{"formula": "GaAl4BN6", "sg": "P3", "case": "O substituting for N (site 1 of 4), 1 in 18", "xc": "HSE", "remark": "doubtful: it includes the strain energy of another functional's geometry", "substitution energy E_sub [eV]": -0.1}
{"formula": "tetragonal MoOCl4", "sg": "I4, no. 79", "case": "P_O defect, 1-in-4 replacement", "xc": "r2SCAN+D3(BJ)", "substitution energy E_sub [eV]": 4.9}
{"formula": "geikielite (MgTiO3)", "case": "Rh_Ti defect, 1-in-8 replacement", "xc": "PET-OMat-S (machine-learned potential)", "substitution energy E_sub [eV]": 7.7}
{"formula": "trigonal Al3B5P5As3", "sg": "P3m1, no. 156", "case": "Se_P defect (site 1 of 5), 1-in-15 replacement", "xc": "GGA-PBEsol", "remark": "doubtful: the cells may differ in a second way, such as a distortion that only some of them made, so their differences needn't come from the stated change", "substitution energy E_sub [eV]": 1.3}
{"formula": "trigonal Hf2NbC3", "sg": "P-3m1, no. 164", "case": "Sc_Nb defect, 1-in-4 replacement", "xc": "MACE-MPA-0 (machine-learned potential)", "substitution energy E_sub [eV]": 0.0}
{"formula": "trigonal Hf3ZrBi2P2", "sg": "P3m1, no. 156", "case": "Sc_Zr defect, 1-in-4 replacement", "xc": "GGA-PBEsol", "substitution energy E_sub [eV]": -0.1}
{"formula": "rhombohedral BiFeO3", "sg": "R3c", "case": "Ni substituting for Fe, 1 in 6", "xc": "r²SCAN", "substitution energy E_sub [eV]": 2.0}
{"formula": "CaFeCoC2", "sg": "I-4m2", "case": "Zr substituting for Ca, 1 in 5", "xc": "HSE", "substitution energy E_sub [eV]": 0.7}